Calculated properties

Q: What does RPBE give for the (01-11) facet of Pd₂CdIn₂ (space group P-3m1) (remark: on (01−11), S next to In and Pd, H to Pd)?
A: The final-state energy EFS for H₂S dissociation (adjacent fragments, RPBE) is -0.37 eV.

Q: What does r2SCAN give for antiperovskite Co₃InN?
A: The shear modulus is 106 GPa and the Young's modulus of elasticity is 272 GPa.

Task: estimate the r2SCAN result for the (210) surface of LiSrAs (space group Pnma).
Answer: valence band maximum below the vacuum level 3.9 eV

Task: estimate the r2SCAN+rVV10 result for MgPdF₆ (space group R-3).
Answer: ΔHf -2.4 eV per atom

Task: estimate the r2SCAN+rVV10 result for Y(NO3)3 (space group P21/c).
Answer: bulk modulus K 28 GPa

Task: estimate the HSE06 result for ZnAlON (space group Pmc2₁).
Answer: calculated direct band gap 3.91 eV

Q: What does LDA give for the (10-10) facet of Y₃GaN₂ (space group P6₃/mmc)?
A: The surface energy γ is 1.2 J/m².

Task: estimate the r2SCAN result for MgSiTeO₆ (space group P-31c).
Answer: self-trapping energy of the electron polaron 0.71 eV, electron polaron level below the CBM 2.24 eV and small electron polaron binding energy on a metal or metalloid site 0.71 eV